Computed values

SrTiO3 in Pm-3m, cubic perovskite structure, in tension along [110], other stresses relaxed; r2SCAN (remark: not checked against measurements; in r2SCAN the structure is unstable, or nearly so, even before it's strained; run without spin, though a magnetic state lies lower at the highest stress; earlier instabilities weren't tested); engineering tensile strain at the peak stress: 40 %
HfO2 in P21/c, baddeleyite structure, axes a < b < c, β = 100°, in tension along [010], other stresses relaxed; RPBE (remark: not checked against measurements); engineering tensile strain at the peak stress: 7.5 %
calcium fluoride (CaF2) in No. 225, fluorite-type structure, in tension along [111], other stresses relaxed; PBEsol (remark: not checked against measurements; in r2SCAN an instability sets in before the peak); engineering tensile strain at the peak stress: 15 %
ruthenium aluminide (RuAl) in No. 221, in tension along [211], other stresses relaxed; RPBE (remark: not checked against measurements; in r2SCAN an instability sets in before the peak); engineering tensile strain at the peak stress: 20 %